First-principles data

Na2TaNbO6 (Fm-3m) (-1% strain applied along the [110] axis) was studied in HSE06@PBE, where its calculated E_g equals 3.78 eV.
Ba2GdSbO6 double perovskite was studied in PBE, where its average volume per atom equals 15.8 Å^3/atom.